| compound | space group | theory | result |
|---|---|---|---|
| TlMgMnTe3 | P21/m | r2SCAN+rVV10 | largest spin moment within a sphere 4.07 μB |
| CsYMnI6 | P312 | r2SCAN+U+rVV10 | magnetic moment 0.56 μB per atom |